{"compound": "gaseous GeCl4(thf)", "system": "thf: tetrahydrofuran", "method": "PBE0-D3(BJ)", "closest Ge-Cl separation between the central atom and its ligands [Å]": 2.112, "longest Ge-Cl bond length, centre to ligand [Å]": 2.123, "R(Ge-O), central atom-ligand [Å]": 3.254, "partial charge on the central Ge from IAO population analysis [e]": 1.03, "atoms-in-molecules (AIM) charge of the central Ge atom [e]": 2.00}
{"compound": "gaseous GeCl3(SMe)⁻", "system": "doublet, anion of: trichloro(methanethiolato)germane", "method": "ωB97X-D3(BJ)", "shortest center-to-ligand Ge-Cl distance [Å]": 2.233, "maximum centre-to-ligand Ge–Cl distance [Å]": 2.383, "distance between Ge and S [Å]": 2.245, "min ∠Cl-Ge-Cl [deg]": 99, "maximum bond angle θ(Cl-Ge-Cl) [deg]": 151, "smallest angle subtended at germanium by its chlorine and sulfur neighbours [deg]": 95}
{"compound": "gaseous GeCl3(NMe2)", "system": "name: trichloro(dimethylamino)germane", "method": "ωB97X-D3(BJ)", "shortest center-to-ligand Ge-Cl distance [Å]": 2.119, "maximum centre-to-ligand Ge–Cl distance [Å]": 2.137, "distance between Ge and N [Å]": 1.799, "min ∠Cl-Ge-Cl [deg]": 107, "maximum bond angle θ(Cl-Ge-Cl) [deg]": 109, "smallest angle subtended at germanium by its chlorine and nitrogen neighbours [deg]": 110}
{"compound": "gaseous GeCl3(OSiMe3)⁻", "system": "doublet, anion of: trichloro(trimethylsiloxy)germane", "method": "ωB97X-D3(BJ)", "shortest center-to-ligand Ge-Cl distance [Å]": 2.233, "maximum centre-to-ligand Ge–Cl distance [Å]": 2.392, "distance between Ge and O [Å]": 1.779, "min ∠Cl-Ge-Cl [deg]": 101, "maximum bond angle θ(Cl-Ge-Cl) [deg]": 150, "smallest angle subtended at germanium by its chlorine and oxygen neighbours [deg]": 96}
{"compound": "gaseous GeCl3(OSiH3)⁺", "system": "doublet, cation of: trichloro(siloxy)germane", "method": "ωB97X-D3(BJ)", "remark": "the ion is at best metastable", "shortest center-to-ligand Ge-Cl distance [Å]": 2.066, "maximum centre-to-ligand Ge–Cl distance [Å]": 2.252, "distance between Ge and O [Å]": 1.751, "min ∠Cl-Ge-Cl [deg]": 107, "maximum bond angle θ(Cl-Ge-Cl) [deg]": 117, "smallest angle subtended at germanium by its chlorine and oxygen neighbours [deg]": 97}
{"compound": "gaseous GeCl3(NiPr2)", "method": "PBE0-D3(BJ)", "closest Ge-Cl separation between the central atom and its ligands [Å]": 2.133, "longest Ge-Cl bond length, centre to ligand [Å]": 2.149, "R(Ge-N), central atom-ligand [Å]": 1.789, "partial charge on the central Ge from IAO population analysis [e]": 1.09, "atoms-in-molecules (AIM) charge of the central Ge atom [e]": 2.04}
{"compound": "gaseous GeCl4(NMe3)⁺", "system": "doublet, in loosely held pieces, cation of: tetrachloro(trimethylamine)germanium", "method": "ωB97X-D3(BJ)", "Ge-Cl distance (min.) [Å]": 2.081, "distance between Ge and N [Å]": 4.074}
{"compound": "gaseous GeCl2(NEt2)⁻", "system": "singlet, anion of: dichloro(diethylamido)germanium", "method": "ωB97X-D3(BJ)", "shortest center-to-ligand Ge-Cl distance [Å]": 2.314, "maximum centre-to-ligand Ge–Cl distance [Å]": 2.356, "distance between Ge and N [Å]": 1.881, "Cl–Ge–Cl valence angle [deg]": 95, "smallest angle subtended at germanium by its chlorine and nitrogen neighbours [deg]": 96, "largest ∠Cl–Ge–N [deg]": 98}
{"compound": "gaseous GeCl3(Me-amd)", "system": "Me-amd: N,N'-dimethylacetamidinato", "method": "PBE0-D3(BJ)", "closest Ge-Cl separation between the central atom and its ligands [Å]": 2.155, "longest Ge-Cl bond length, centre to ligand [Å]": 2.199, "closest Ge-N separation between the central atom and its ligands [Å]": 1.898, "longest Ge-N bond length, centre to ligand [Å]": 2.088, "partial charge on the central Ge from IAO population analysis [e]": 1.11, "atoms-in-molecules (AIM) charge of the central Ge atom [e]": 2.08}
{"compound": "gaseous GeCl3(NC4H8)", "system": "NC4H8: pyrrolidino", "method": "PBE0-D3(BJ)", "closest Ge-Cl separation between the central atom and its ligands [Å]": 2.123, "longest Ge-Cl bond length, centre to ligand [Å]": 2.144, "R(Ge-N), central atom-ligand [Å]": 1.794, "partial charge on the central Ge from IAO population analysis [e]": 1.11, "atoms-in-molecules (AIM) charge of the central Ge atom [e]": 2.03}
{"compound": "gaseous GeCl3(OtBu)⁺", "system": "doublet, cation of: (tert-butoxy)trichlorogermane", "method": "ωB97X-D3(BJ)", "remark": "the ion is at best metastable", "shortest center-to-ligand Ge-Cl distance [Å]": 2.072, "maximum centre-to-ligand Ge–Cl distance [Å]": 2.084, "distance between Ge and O [Å]": 1.860, "min ∠Cl-Ge-Cl [deg]": 114, "maximum bond angle θ(Cl-Ge-Cl) [deg]": 115, "smallest angle subtended at germanium by its chlorine and oxygen neighbours [deg]": 102}